First-principles data

At the DFT-HSE06 level, a near-interface V_O–S defect in the Al2O3/GaN(0001) stack (interface 1 between GaN (Ga face, (0001)) and amorphous Al2O3, 0.8 Å into the Al2O3) (remark: one site in one model; this method missed its lab check) shows an isotropic 33S hyperfine splitting constant of the atom bearing the most spin density, in the +1 charge state of 15.6 MHz.
According to DFT-r2SCAN, fluorine interstitial at the Ga-core 90-degree Shockley partial in gallium(III) arsenide [F-43m] (Burgers vector 1/6⟨112⟩, line along ⟨110⟩, glide plane (111), core structure: glide set, with the double-period reconstruction, one defect per 16.0 Å of line) has a nearest-neighbor distance of F at the dislocation core, charge state +1 of 1.88 Å, a Loewdin partial charge of the fluorine atom at the dislocation core, for overall defect charge +1 of -0.45 e, a distance of the lowest-energy site from the dislocation core centre, charge state +1 of 1.7 Å and a percentage excess in Voronoi volume, in the pristine core, at its preferred site in charge state +1 of 0.7 %.